We ran PBEsol+D3(BJ) on Zn$_{4}$SnGeO$_{8}$ (I$\bar{4}$m2, no. 119) and found that its computed largest energy gap near the Fermi level is 0.870 eV and its computed occupied-unoccupied gap is 0.870 eV.
We ran HSE06 hybrid DFT on the Bi$_{2}$SSe$_{2}$ (100) surface (Pnma, no. 62) (11.5 Å film) and found that its computed direct band gap is 1.749 eV.
We ran GGA-PBEsol on the (10$\bar{1}$0) face of MgCuP (magnesium copper phosphide) (P$\bar{6}$2m, no. 189) (21.7 Å film) and found that its surface energy per unit area is 1.18 J m⁻².
When the (110) surface of Sr3BeN2O (P4/mmm) (7.9 Å film) is calculated with HSE06 hybrid DFT, the ionization energy is 3.28 eV.
We ran HSE06 hybrid DFT on HfNb$_{6}$AlC$_{4}$ (hafnium niobium aluminum carbide) (P$\bar{6}$m2, no. 187) and found that its DOS near E$_{F}$ (about ±0.4 eV) is 0.347 states/eV per atom.
When the (100) surface of FeCoPtNi (I-4m2) (5.5 Å film) is calculated with r2SCAN meta-GGA, the total magnetic moment per atom is 1.60 μB per atom.
We ran GGA-PBEsol on a neutral C vacancy in CsCO3 (R-3c) (40-atom cell, from the pure elements) (remark: doubtful: the cells may be in different spin or electronic states, so their differences needn't come from the stated change) and found that its defect formation energy is 4.71 eV.
We ran HSE06 hybrid DFT on intermetallic HfZr$_{2}$Cu (P4/mmm, no. 123) and found that its DOS near E$_{F}$ (about ±0.2 eV) is 0.557 states/eV per atom and its average electron speed at the Fermi level is 3.383 10⁵ m/s.
We ran r2SCAN+D3(BJ) on Cl substituting for S in CdIn2S2Se2 (C2) (1 in 10) and found that its substitution energy E$_{sub}$ is 0.74 eV.
When substitutional Sb on the Zn site (Sb$_{\mathrm{Zn}}$) in CdZnGeO$_{4}$ (Imma, no. 74) (1 in 4) is calculated with DFT-LDA (remark: doubtful: it includes the strain energy of another functional's geometry), the substitution energy E$_{sub}$ is 2.93 eV.
We ran GGA-PBEsol on NiPtO3 (R-3) (remark: not the ground state) and found that its average volume per atom is 10.3 A^3/atom.
We ran r2SCAN meta-GGA on CaBiTe2Br (C2/m) and found that its mass density is 5.255 g/cm3, its avg. NN distance r$_{NN}$ is 2.956 Å, its length of lattice vector a is 15.04 Å, its unit cell dimension b is 4.377 Å, its unit-cell parameter c is 11.27 Å and its β (conventional cell) is 95.62 deg.
When MoWNi4Si6 (Pm) is calculated with WC, the DOS near E$_{F}$ (about ±0.4 eV) is 0.265 states/eV per atom.
When Ni substituting for Mn in CaMn4Al8 (I4/mmm) (25% Ni) is calculated with r2SCAN+rVV10, the DOS near E$_{F}$ (about ±0.4 eV) is 0.437 states/eV per atom, the spin polarization P close to the Fermi level is -29.54 %, the cell spin magnetic moment is 8.84 Bohr magnetons and the max. atomic spin moment m$_{s}$ is 3.212 Bohr magnetons.
When a neutral Zn vacancy in MgTi2Pd4Zn (R-3m) (32-atom cell, from the pure elements) is calculated with r2SCAN meta-GGA, the defect formation energy is 1.95 eV.
When Pt$_{3}$Zn$_{2}$O$_{8}$ (platinum zinc oxide) (C2/m, no. 12) is calculated with MACE-MPA-0 (machine-learned potential), the isotropic shear modulus μ (Hill approximation) is 26.10 GPa, the aggregate Young's modulus Y (VRH) is 73.32 GPa, the maximum zone-centre vibrational frequency of the computational cell is 613.4 1/cm, the ν$_{VRH}$ is 0.405, the longitudinal acoustic velocity (polycrystalline average) is 4.254 km/s and the S-wave velocity of the polycrystalline material is 1.703 km/s.
We ran r2SCAN meta-GGA on substitutional In on the Zn site (In$_{\mathrm{Zn}}$) in YZnGe (yttrium zinc germanide) (P6$_{3}$/mmc, no. 194) (6.25% In) and found that its DOS near E$_{F}$ (about ±0.4 eV) is 0.249 states/eV per atom.
We ran OFR2 on neutral Pd on the Te site (Pd$_{\mathrm{Te}}$) (next to 3 Pd) in ZrPdTe$_{4}$ (zirconium palladium telluride) (P$\bar{3}$m1, no. 164) (24-atom cell) and found that its DOS near E$_{F}$ (about ±0.4 eV) is 0.384 states/eV per atom.
We ran HISS on the intermetallic Nb$_{2}$W$_{2}$Mo (010) surface (Fmm2, no. 42) (4.5 Å film) (remark: doubtful: it includes the strain energy of another functional's geometry) and found that its surface energy per unit area is 3.23 J m⁻².
When substitutional Pb on the Ag site (Pb$_{\mathrm{Ag}}$) in Ag$_{2}$CdGeS$_{4}$ (I$\bar{4}$2m, no. 121) (1 in 8) is calculated with r2SCAN meta-GGA, the length of lattice vector a is 5.651 Å, the unit-cell parameter c is 11.94 Å, the average of the 4 shortest interatomic distances from the doping site is 2.817 Å and the volume change per atom is 3.561 %.
We ran HSE06 hybrid DFT on substitutional Br on the Cl site (Br$_{\mathrm{Cl}}$) (site 1 of 2) in Cs$_{2}$NbOCl$_{5}$ (I4mm, no. 107) (1 in 20) and found that its computed largest energy gap near the Fermi level is 3.120 eV and its computed occupied-unoccupied gap is 3.120 eV.
We ran r2SCAN meta-GGA on the (100) face of Cs$_{2}$TlCl$_{5}$ (cesium thallium chloride) (I4mm, no. 107) (19.3 Å film) and found that its ionization energy is 7.52 eV.
We ran HSE06 hybrid DFT on Sn substituting for In in Y4InS2 (P21/m) (1 in 4) and found that its DOS near E$_{F}$ (about ±0.4 eV) is 0.497 states/eV per atom.
When Ca2AuGa (Fm-3m) is calculated with N12, the DOS near E$_{F}$ (about ±0.4 eV) is 0.597 states/eV per atom.